crystal	symmetry	theory	enthalpy of formation [eV per atom]
HfZrTiSe4S2	Cm	rVV10	-1.3